1. Ba4Bi2O (100) (I4mm), 5.2 Å film: DFT (PBEsol) CBM depth below vacuum 1.65 eV
2. Na4TlI5 (Immm), (010) surface, 6.6 Å film: DFT (PBEsol) CBM depth below vacuum 2.08 eV
3. Na2CdTiO4 (100) (I-4), 5.1 Å film: DFT-LDA CBM depth below vacuum 2.99 eV
4. ordered Sn0.25Si0.25Ge0.5 (010) (Pmc21), 7.1 Å film, hydrogen-capped: LAK CBM depth below vacuum 3.46 eV
5. Cd2HgSeTe2 (010) (Cmc21), 3.9 Å film: TM CBM depth below vacuum 3.75 eV
6. LiMgCl2Br (100) (P21/m), 12.5 Å film: DFT (PBEsol) CBM depth below vacuum 2.50 eV
7. CoI3 (C2/m), two-dimensional structure, 2 layers: rVV10 CBM depth below vacuum 4.84 eV
8. Sr2ZnNAs (100) (P21/m), 19.5 Å film: HSE12s CBM depth below vacuum 1.51 eV
9. RbLiTeCl6 (P312), (11-20) surface, 9.9 Å film: DFT (r2SCAN) CBM depth below vacuum 4.53 eV
10. LaCrS3 (010) (Pnma), 7.5 Å film: hybrid DFT (HSE06) CBM depth below vacuum 4.78 eV
11. Al2Se3, (110) thin film, about 7 Å thick: hybrid DFT (HSE06) CBM depth below vacuum 3.66 eV
12. Pb3CdS4 (100) (Imm2), 4.1 Å film: SG4 CBM depth below vacuum 2.70 eV
13. TiS2 (R3m), sheet, 3 layers: r²SCAN+D3(BJ) (remark: doubtful) CBM depth below vacuum 6.05 eV
14. AcTlSe2 (11-20) (R-3m), 6.8 Å film: DFT (PBEsol) CBM depth below vacuum 3.07 eV
15. Cu2CdSiS3Se (010) (Cm), 11.6 Å film: hybrid DFT (HSE06) CBM depth below vacuum 3.94 eV
16. Cs2Cu2SSe (010) (Amm2), 10.7 Å film: DFT (PBEsol) CBM depth below vacuum 1.29 eV
17. Sr2HfSnO6 (100) (I4/m), 8.5 Å film: DFT (PBEsol) CBM depth below vacuum 3.53 eV
18. BaAgAsTe3 (110) (P21/m), 3.9 Å film: DFT (r2SCAN) CBM depth below vacuum 3.57 eV
19. BiAlO3, (100) thin film, about 8 Å thick (on the ordered crystal's own axes): HLE17 CBM depth below vacuum 3.91 eV
20. CaZrP2 (R3m), (11-20) surface, 3.8 Å film: r²SCAN+SOC CBM depth below vacuum 3.64 eV
21. Mg3BN3 (110) (P4/mmm), 8.7 Å film: TPSS CBM depth below vacuum 3.05 eV
22. TaIrO4 (100) (C2/m), 11.9 Å film: DFT (r2SCAN) CBM depth below vacuum 5.37 eV
23. AgZn2GaS4, (100) thin film, about 11 Å thick ({110} on the underlying tetragonal axes): HISS+SOC CBM depth below vacuum 4.25 eV
24. PaCl4 (I41/amd), (001) surface, 7.5 Å film: hybrid DFT (HSE06) CBM depth below vacuum 4.14 eV